Calculated properties

SiGe (space group Ama2), -1.6% uniaxial strain along [100] / GFN1-xTB (tight binding) (remark: doubtful: the gap is so narrow that the bands may be crossed or inverted) / computed smallest direct gap: 0.146 eV